DFT results

| crystal | system | functional | remark | result |
|---|---|---|---|---|
| pristine NiSi(010) in the Pnma setting with b as the smallest lattice parameter | C atom (bonded to 3 H and C; one of 6 alike) of intact adsorbed W(NtBu)2(NMe2)2, coverage 0.44 per nm² | PBEsol ΔSCF on r2SCAN+rVV10 geometries | its lab check passed, but had no case like this; the thin slab distorts; the surface is metastable, as it has a lower form; partly dissociated, with a bond stretched by over 18%; a charge-transfer final state, so the main line may lie higher | C 1s binding energy (referenced to the Fermi level, calibrated to one measured line) 285.12 eV |
| bare (001) surface of C54-TiSi2 | C atom (bonded to 3 H and N, and to Ti of the surface; one of 2 alike) of intact adsorbed Ta(NMe2)5, coverage 0.64 per nm² | r2SCAN ΔSCF on r2SCAN+rVV10 geometries | its lab check passed, but had no case like this; the thin slab distorts; the surface is metastable, as it has a lower form; at best metastable, as a reacted form is lower | C 1s binding energy (referenced to the Fermi level, calibrated to one measured line) 285.90 eV |
| pristine cobalt (0001) substrate | C atom (bonded to O and Ru, and to 2 Co of the surface) of intact adsorbed tricarbonyl(1,3-cyclohexadiene)ruthenium, coverage 1.19 per nm² | RPBE ΔSCF on r2SCAN+rVV10 geometries | its lab check passed, but had no case like this | C 1s binding energy (referenced to the Fermi level, calibrated to one measured line) 285.43 eV |
| hydroxylated α-Al2O3(0001) surface with 15.3 bridging OH groups per nm² | C atom (bonded to 3 H and C; one of 6 alike) of intact adsorbed In(acac)3, coverage 0.73 per nm² | HSE06 ΔSCF on r2SCAN+rVV10 geometries | its lab check passed, but had no case like this | binding energy Eb of the carbon 1s level with respect to the vacuum level of the surface without adsorbates (calibrated to one measured line) 289.63 eV |
| clean p(2×2)-reconstructed Si0.5Ge0.5(100) surface with asymmetric dimers | C atom (in C2H5Zn; bonded to 2 H, C and Zn) of reacted ZnEt2 (split into C2H5Zn (on Ge) and C2H5 (on Si)), coverage 0.82 per nm² | HSE06 ΔSCF on r2SCAN+rVV10 geometries | its lab check passed, but had no case like this; one random arrangement of the alloy; other products may be lower | binding energy Eb of the carbon 1s level with respect to the vacuum level of the surface without adsorbates (calibrated to one measured line) 288.77 eV |
| bare monoclinic-phase ZrO2 (-111) substrate | C atom (in C2H5; bonded to 2 H and C, and to Zr of the surface; C-C 1.52 Å, C-surface Zr 2.27 Å) of the adsorbed product of the step ZnEt* → Zn* + Et* (earlier: ZnEt2 dissociates at its bond to Et), coverage 0.75 per nm² | HSE06 ΔSCF on r2SCAN+rVV10 geometries | its lab check passed, but had no case like this; the product may have lower forms | binding energy Eb of the carbon 1s level with respect to the vacuum level of the surface without adsorbates (calibrated to one measured line) 287.62 eV |
| HfO2 (amorphous, 6.7 surface OH per nm²) | C atom (in C4H12HfN2; bonded to 3 H and N; one of 4 alike) of the adsorbed product of the step O-H* + O-Hf(NMe2)3* → (O)2Hf(NMe2)2* + HNMe2 (earlier: Hf(NMe2)4 binds at O-H and loses NMe2 as HNMe2), coverage 0.84 per nm² | HSE06 ΔSCF on r2SCAN+rVV10 geometries | its lab check passed, but had no case like this; one small patch, and a learned potential made the glass; the product may have lower forms | binding energy Eb of the carbon 1s level with respect to the vacuum level of the surface without adsorbates (calibrated to one measured line) 289.67 eV |
| bare β-Ga2O3(010) | C atom (in C2H5Zn; bonded to 2 H, C and Zn) of reacted ZnEt2 (split into C2H5Zn (on Ga and O) and C2H5 (on Ga)), coverage 0.73 per nm² | PBEsol ΔSCF on r2SCAN+rVV10 geometries | its lab check passed, but had no case like this; the surface is metastable, as it has a lower form; other products may be lower | binding energy Eb of the carbon 1s level with respect to the vacuum level of the surface without adsorbates (calibrated to one measured line) 290.79 eV |
| H-terminated Si(100)-(2×1) (one H per dimer atom) | C atom (in C8H18N2Ni; bonded to 2 N and C) of the adsorbed product of the step Si-H* + Ni(iPr-amd)2 → Si-Ni(iPr-amd)* + HiPr-amd (iPr-amd = N,N'-diisopropylacetamidinato), coverage 0.85 per nm² | HSE06 ΔSCF on r2SCAN+rVV10 geometries | its lab check passed, but had no case like this; the product may have lower forms; less sure, as electrons probably drifted into a level that the hole pulls down | binding energy Eb of the carbon 1s level with respect to the vacuum level of the surface without adsorbates (calibrated to one measured line) 291.39 eV |
| GaN(10-10), with one NH2 on each top Ga and one H on each top N | C atom (in C5H7O2, which has no bond to the surface; bonded to 3 H and C; one of 2 alike) of reacted acetylacetone (enol) (split into C5H7O2 (with no bond to the surface) and H (on N)), coverage 1.01 per nm² | r2SCAN ΔSCF on r2SCAN+rVV10 geometries | its lab check passed, but had no case like this; other products may be lower | binding energy Eb of the carbon 1s level with respect to the vacuum level of the surface without adsorbates (calibrated to one measured line) 289.33 eV |
| (2×2)-O_hcp/Ru(0001) at θ_O = 0.25 | C atom (bonded to 3 H and Si; one of 3 alike) of intact adsorbed SiMe3(OH), coverage 0.99 per nm² | RPBE ΔSCF on r2SCAN+rVV10 geometries | its lab check passed, but had no case like this; the hole is probably overscreened in this small cell | C 1s binding energy (referenced to the Fermi level, calibrated to one measured line) 284.13 eV |
| bare TiO2 rutile (110) surface | C atom (in C3H9Si; bonded to 3 H and Si; C-Si 1.88 Å) of reacted SiMe3Cl (split into C3H9Si (on O) and Cl (on Ti)), coverage 0.87 per nm² | PBEsol ΔSCF on r2SCAN+rVV10 geometries | its lab check passed, but had no case like this; other products may be lower | binding energy Eb of the carbon 1s level with respect to the vacuum level of the surface without adsorbates (calibrated to one measured line) 289.52 eV |